When MgGaAlTe4 in I-4 is calculated with r2SCAN, the shear modulus is 17 GPa and the Young's modulus is 43 GPa.
We ran r2SCAN+rVV10 on 2H-niobium disulfide and found that its shear modulus is 33 GPa and its Young's modulus is 81 GPa.
When MnAsS3 in C2/m is calculated with r2SCAN+rVV10, the shear modulus is 19 GPa and the Young's modulus is 47 GPa.
We ran r2SCAN+rVV10 on olivine-type lithium zinc bromide and found that its shear modulus is 12 GPa and its Young's modulus is 32 GPa.
We ran r2SCAN on Tb2FeC4 in Ibam and found that its shear modulus is 69 GPa and its Young's modulus is 179 GPa.
When Sn5Se7 in P21/m is calculated with r2SCAN, the shear modulus is 7 GPa and the Young's modulus is 17 GPa.
We ran r2SCAN+rVV10 on Cu3ScSe3 in R-3 and found that its shear modulus is 34 GPa and its Young's modulus is 89 GPa.
When Sm3ScO6 in R-3 is calculated with r2SCAN, the shear modulus is 60 GPa and the Young's modulus is 158 GPa.
When tantalum trisulfide (TaS3) in C2/m is calculated with r2SCAN+rVV10, the shear modulus is 22 GPa and the Young's modulus is 57 GPa. In the lab, TaS3 (orthorhombic, C2221) shows a Young's modulus of 350 GPa (298 K, along chain axis, vibrating reed).
When Na2NiH4 in I4/mmm is calculated with r2SCAN, the shear modulus is 35 GPa and the Young's modulus is 82 GPa.
We ran r2SCAN on Y2Ni2In in Cmmm and found that its shear modulus is 40 GPa and its Young's modulus is 103 GPa.
We ran r2SCAN on RbCdGeAs2 in P-1 and found that its shear modulus is 16 GPa and its Young's modulus is 40 GPa.
When FeCo4Al in P3m1 is calculated with r2SCAN, the shear modulus is 106 GPa and the Young's modulus is 267 GPa.
When Ca3C3Cl2 in Cmcm is calculated with r2SCAN, the shear modulus is 27 GPa and the Young's modulus is 71 GPa.
We ran r2SCAN on AgZn2AlSe4 in I-4 and found that its shear modulus is 24 GPa and its Young's modulus is 63 GPa.
When Sb2AsS2 in C2/m is calculated with r2SCAN+D4, the shear modulus is 21 GPa and the Young's modulus is 52 GPa.
We ran r2SCAN+rVV10 on NiIn15Sb8P8 in C2 and found that its shear modulus is 22 GPa and its Young's modulus is 59 GPa.
When rock-salt strontium oxide is calculated with r2SCAN, the shear modulus is 59.9 GPa and the Young's modulus is 148 GPa. In experiments on SrO (Fm-3m), the shear modulus is 58.7 GPa (300 K, Hill average of single-crystal elastic constants) and the Young's modulus is 142.3 GPa (300 K, Hill average of single-crystal elastic constants).
We ran r2SCAN on ZrCu5Al7 in Imm2 and found that its shear modulus is 84 GPa and its Young's modulus is 208 GPa.
When YBiTe3 in R3m is calculated with r2SCAN+rVV10, the shear modulus is 20 GPa and the Young's modulus is 48 GPa.
When ScMgGa2 in Amm2 is calculated with r2SCAN, the shear modulus is 38 GPa and the Young's modulus is 97 GPa.
When YZr5N4 in C2/m is calculated with r2SCAN, the shear modulus is 104 GPa and the Young's modulus is 262 GPa.
When Y6C2N in C2/m is calculated with r2SCAN+D4, the shear modulus is 32 GPa and the Young's modulus is 83 GPa.
We ran r2SCAN on Ba12PtAu6 in R-3 and found that its shear modulus is 7 GPa and its Young's modulus is 20 GPa.
When monoclinic InVO4 in C2/m is calculated with r2SCAN+rVV10, the shear modulus is 39 GPa and the Young's modulus is 107 GPa.
We ran r2SCAN on Sr2Pd12Ga7 in P-6 and found that its shear modulus is 32 GPa and its Young's modulus is 88 GPa.
We ran r2SCAN on V7Ge in Pm-3 and found that its shear modulus is 92 GPa and its Young's modulus is 239 GPa.
When BaSc2Si3O10 in P21/m is calculated with r2SCAN, the shear modulus is 58 GPa and the Young's modulus is 150 GPa.
When 1:2 ordered perovskite barium magnesium niobate is calculated with r2SCAN, the shear modulus is 88 GPa and the Young's modulus is 218 GPa.
When ScZr2Co in Pnma is calculated with r2SCAN, the shear modulus is 33 GPa and the Young's modulus is 90 GPa.
We ran r2SCAN on ScZr2Bi in I-4 and found that its shear modulus is 40 GPa and its Young's modulus is 102 GPa.
When CdInCrS4 in Imma is calculated with r2SCAN, the shear modulus is 30 GPa and the Young's modulus is 80 GPa.